Ac3BiO14Sn4 in No. 166
functional: r2SCAN
electrons per atom (filled shells, O 2p): 4.9
band centre from the valence band top (filled shells, O 2p): -1.75 eV

FeMoO4 (iron(II) molybdate) in No. 5
functional: r2SCAN+U
largest spin moment within a sphere: 3.41 μB
best other order less best altermagnet: -17 meV per magnetic atom